compound  symmetry  case  method  strain energy [meV per atom]  uniaxial stress σ (positive in tension) [GPa]
Hf1 Mg1 N2  R$\bar{3}$m  -0.5% uniaxial strain along [0001]  LDA  0.306  -1.821